Calculated properties

| Compound | Symmetry | System | Method | Remark | Highest optical phonon frequency at Γ [1/cm] |
|---|---|---|---|---|---|
| Zn3HgS4 | #8 | under 1.5 GPa pressure | DFT-PBEsol | without LO-TO splitting | 341 |